Computed values

ZnTiO3 (Pna21), (010) surface, 5.1 Å film by GGA-PBE => specific surface energy 0.88 J/m²
(110) CsCl-type CoTi surface, film 4.2 angstroms in thickness by r²SCAN (remark: doubtful: it includes the strain energy of another functional's geometry) => specific surface energy 2.20 J/m²